AlPt2Tm (P6_3/mmc) by DFT (r2SCAN) => energy of formation -1.31 eV per atom
Sr2GeC3H2 (P-3m1) by DFT (r2SCAN) => energy of formation -0.37 eV per atom
Mn3Mg2Se3S2 (I4/mmm) by DFT (r2SCAN) => energy of formation -1.19 eV per atom
RbSb4F13 (I4/m) by HSE06+D3 => energy of formation -2.39 eV per atom